According to GGA-PBEsol, Sb substituting for Si ($\mathrm{Sb_{Si}}$) (8-fold site) in tetragonal AlPt$_{4}$Sc$_{2}$Si$_{3}$ in No. 115 (1 out of 12) has a substitutional energy of 1.0 eV.

At the HISS level, tetragonal Li$_{2}$O(001) surface in No. 136 (4.6 Å thick film) shows a calculated electronic band gap of 4.6 eV. Measurements on bulk Li2O (Fm-3m) find a band gap of 8.0 eV (single crystal).

According to r²SCAN+rVV10, monoclinic Ca$_{2}$O$_{3}$V in No. 12 has a max. atomic spin moment m$_{s}$ of 2.297 μ_B.

At the HISS level, the (010) surface of BaN3Cl in P21/m (4.4 Å film) shows a calculated electronic band gap of 6.2 eV.

At the HSE12s level, rhombohedral LaScSe$_{2}$(11$\bar{2}$0) surface in No. 166 (7.9 Å thick film) shows a mean density of states in a window of roughly ±0.2 eV centred on E$_{F}$ of 0.539 states/eV per atom.

At the r²SCAN level, tetragonal MnPt$_{2}$Sc(100) surface in No. 139 (4.1 Å thick film) shows a surface energy per unit area of 1.6 J/m2.

According to HSE, monoclinic AuCaPSr in No. 8 has a polycrystalline shear modulus in the Voigt-Reuss-Hill approximation of 11.82 GPa, a Young's modulus E in the Hill approximation of 31.53 GPa, an energy of mixing ΔE$_{mix}$ (reference states: Sr$_{2}$AuP and Ca$_{2}$AuP, both in space group R3m) of 11.35 meV atom⁻¹, a Poisson's ratio (Voigt–Reuss–Hill average) of 0.334, a longitudinal wave velocity of the polycrystalline aggregate of 3.107 km/s and a transverse elastic wave velocity in the polycrystal of 1.553 km/s.

At the HSE level, trigonal Fe$_{5}$Si(11$\bar{2}$0) surface in No. 164 (3.9 Å thick film) (remark: doubtful) shows a work function of 4.5 eV.

According to GGA-PBEsol, a neutral vacant Y site ($\mathrm{Va_{Y}}$) (3-fold site) in rhombohedral CS$_{3}$Te$_{3}$Y$_{8}$ in No. 166 (supercell size: 30 atoms) has a mean density of states in a window of roughly ±0.4 eV centred on E$_{F}$ of 0.526 states/eV per atom.

At the GGA-PBEsol level, tetragonal AgAlMg$_{6}$(100) surface in No. 139 (11.2 Å thick film) shows a mean density of states in a window of roughly ±0.2 eV centred on E$_{F}$ of 0.429 states/eV per atom.

According to HSE, a (0001) film of Nb4W3 (about 13 Å thick ({111} on the underlying cubic axes), with V for the outermost W) (remark: doubtful: the result may owe much to the strain of another method's geometry) has a magnetic moment of 0.3 μB per atom.

According to GGA-PBEsol, tetragonal NbSi$_{2}$Zr$_{2}$ in No. 127 has a bulk modulus B of 162 GPa.

According to PET-OMat-S (machine-learned potential), a neutral vacant Ti site ($\mathrm{Va_{Ti}}$) (site 7 of 7) in triclinic C$_{2}$N$_{6}$Ti$_{7}$V in No. 1 (vs. pure elements, 32 atoms/cell) has an E$_{form}$ of 4.9 eV.

At the GGA-PBEsol level, tetragonal NbTa$_{8}$ in No. 139 shows an average volume per atom of 18 Å3/atom.

At the HSE12 level, orthorhombic HNSr(010) surface in No. 62 (5.8 Å thick film) (remark: doubtful: it includes the strain energy of another functional's geometry) shows a surface energy per unit area of 0.9 J/m2.

At the HSE level, trigonal CrHfN$_{3}$Ti in No. 156 (remark: not the ground state; doubtful: it includes the strain energy of another functional's geometry) shows a ΔH$_{f}$ of -1.4 eV per atom.

At the r²SCAN level, MgZn2 in C2/c shows a separation of the closest pair of atoms of 2.693 Å.

At the r²SCAN level, Sr4Cu4BiSb3 in Imm2 shows a calculated density of 6.158 g/cm3, a mean nearest-neighbour distance of 2.874 Å, a unit cell dimension a of 4.538 Å, a unit-cell edge length b of 17.82 Å, a c-axis length of 7.864 Å and an average distance from Bi to its 3 nearest neighbors of 2.664 Å.

According to LAK, a neutral Rh vacancy (next to 2 Al and 10 Rh) in Rh7Al in Fm-3m (32-atom cell) has a mean density of states in a window of roughly ±0.4 eV centred on E$_{F}$ of 0.969 states/eV per atom.

At the r²SCAN level, B substituting for N ($\mathrm{B_{N}}$) in cubic Ga$_{2}$NV$_{3}$ in No. 213 (1 out of 4) shows a substitutional energy of 1.6 eV.

At the WC level, Zr2Ti2C3 in C2/m shows a mean density of states in a window of roughly ±0.2 eV centred on E$_{F}$ of 0.446 states/eV per atom.

According to TASK, the (101) surface of rutile SnO2 in P42/mnm (8.0 Å film) has an E$_{vac}$ − E$_{VBM}$ of 7.3 eV. Experiment gives SnO2 (P42/mnm) an ionisation energy of 7.9 eV (valence band maximum relative to vacuum).

At the GGA-PBEsol level, a neutral Sc vacancy (site 1 of 2) in ScAgTe2 in P2/m (32-atom cell) shows a mean outward relaxation of the nearest neighbours around the defect of -0.097 Å and a greatest distance moved by any host atom of 0.145 Å.

At the r²SCAN level, cubic CoIrSiTi(110) surface in No. 216 (4.2 Å thick film) (remark: not the ground state) shows a surface energy per unit area of 2.1 J/m2.

According to r²SCAN, the (10-11) surface of Pd3Te4 in R-3m (3.5 Å film) has a mean nearest-neighbour distance of 2.578 Å, a vertical distance between the film's topmost and bottommost nuclei of 1.630 Å and a separation of the closest pair of atoms of 2.543 Å.

According to r²SCAN, rhombohedral BaGeRhSr in No. 160 has an average volume per atom of 35 Å3/atom.

According to SOGGA, HfTi3C2N2 in C2/m has a mean density of states in a window of roughly ±0.4 eV centred on E$_{F}$ of 0.335 states/eV per atom.

At the HSE level, a (100) slab of AgNi$_{2}$Sn (~9 Å thick ({0001} of the parent hexagonal lattice)) shows a work function of 4.7 eV.

According to WC, a neutral B vacancy (4-fold site) in CeNiB4 in I4/mmm (24-atom cell) has a mean density of states in a window of roughly ±0.4 eV centred on E$_{F}$ of 0.971 states/eV per atom.

At the GGA-PBEsol level, Sb substituting for Te ($\mathrm{Sb_{Te}}$) (site 3 of 4) in trigonal Cd$_{5}$MgSe$_{2}$Te$_{4}$ in No. 156 (1 out of 12) shows a substitutional energy of 2.1 eV.

According to r²SCAN-L, orthorhombic InPt$_{5}$ in No. 65 (remark: doubtful: it includes the strain energy of another functional's geometry) has a ΔH$_{f}$ of -0.3 eV per atom.

At the GGA-PBEsol level, Sn2SiGeO8 in C2 shows a θ$_{D}$^el of 226.1 K.